Calculated properties

Crystal & Space group & Case & Functional & Formation energy [eV] \\
\hline
InSb2Se3 & P-3m1 & neutral Se vacancy, Se-rich & r²SCAN+rVV10 & 1.58 \\
Rb2Al2Sb2O7 & P-3m1 & neutral O vacancy, O-rich & r²SCAN+rVV10 & 5.04 \\
triclinic K$_2$Ba$_8$O$_8$(O$_2$) & P1, #1 & neutral O vacancy, O-rich limit & r²SCAN+rVV10 & 1.02 \\
orthorhombic Ba$_2$Lu$_2$O$_5$ & Ima2, #46 & neutral Ba vacancy, Ba-rich limit & r2SCAN & 7.27 \\
monoclinic Sc$_5$GeS$_5$ & C2/m, #12 & neutral S vacancy, S-rich limit & r2SCAN & 4.49 \\
orthorhombic Dy$_2$InSe & Cmcm, #63 & neutral In vacancy, In-rich limit & r2SCAN & 2.12 \\
rhombohedral lithium niobate & R3c, #161 & neutral O vacancy, O-rich limit & r2SCAN & 6.32 \\
monoclinic Cu$_2$HgGeTe$_2$S$_2$ & C2, #5 & neutral Cu vacancy, Cu-rich limit & r²SCAN+rVV10 & 0.17 \\
tetragonal Ag$_6$GeO$_4$(SO$_4$) & I4$_1$/amd, #141 & neutral O vacancy, O-rich limit & r2SCAN & 1.95 \\
cubic Au$_2$HfAl & Fm$\bar{3}$m, #225 & neutral Al vacancy, Al-rich limit & r2SCAN & 1.21 \\
Zr4Fe2N & Fd-3m & neutral N vacancy, N-rich & r2SCAN & 4.37 \\
monoclinic CaVSi$_2$O$_6$ & C2/c, #15 & neutral Si vacancy, Si-rich limit & r²SCAN+U & 4.32 \\
rhombohedral Ho$_2$Ni$_3$Ir & R$\bar{3}$m, #166 & neutral Ni vacancy, Ni-rich limit & r2SCAN & 2.03 \\
Mg2Cd3Se5 & I-4m2 & neutral Se vacancy, Se-rich & r²SCAN+rVV10 & 2.99 \\
triclinic Bi$_3$VO$_7$ & P$\bar{1}$, #2 & neutral O vacancy, O-rich limit & r2SCAN & 3.29 \\
orthorhombic LaPd$_2$Ga & Pna2$_1$, #33 & neutral Ga vacancy, Ga-rich limit & r2SCAN & 2.11 \\
Cd2ZnTe2Se & Cmc21 & neutral Cd vacancy, Cd-rich & r2SCAN & 2.90 \\
monoclinic Bi$_3$AsTe$_2$ & C2/c, #15 & neutral Bi vacancy, Bi-rich limit & r²SCAN+rVV10 & -0.34 \\
trigonal MgGeTeO$_6$ & P$\bar{3}$1c, #163 & neutral O vacancy, O-rich limit & r²SCAN+rVV10 & 3.34 \\
tau-MnAl & P4/mmm & neutral Mn vacancy, Mn-rich & r2SCAN & 1.57 \\
tetragonal CuGaGeTe$_4$ & I$\bar{4}$, #82 & neutral Te vacancy, Te-rich limit & r²SCAN+rVV10 & 1.94 \\
rhombohedral Bi$_3$InSe$_6$ & R3m, #160 & neutral Se vacancy, Se-rich limit & r²SCAN+rVV10 & 1.84 \\
MgZn2O3 & Cmc21 & neutral Zn vacancy, Zn-rich & r²SCAN+rVV10 & 6.68 \\
monoclinic Zr$_8$O$_2$N$_3$ & C2/m, #12 & neutral N vacancy, N-rich limit & r2SCAN & 3.31 \\